{"formula": "(110) surface of molybdenum with a 2×1 superstructure of oxygen in threefold hollows at half-monolayer coverage", "case": "surface Mo atom (bonded to 2 O and 10 Mo, and to Br of the adsorbate; 1.2 Å below the adsorbate-free surface's top heavy atom; one of 2 alike) beside intact adsorbed HfBr4, at a coverage of 0.89/nm²", "xc": "RPBE ΔSCF on r²SCAN+rVV10 geometries", "remark": "its lab check passed, but had no case like this; partly dissociated, with a bond stretched by over 18%", "Mo 3d5/2 core-level binding energy relative to EF (calibrated against one experimental peak) [eV]": 228.23, "ΔBE(Mo 3d5/2) vs. the substrate peak [eV]": 0.33}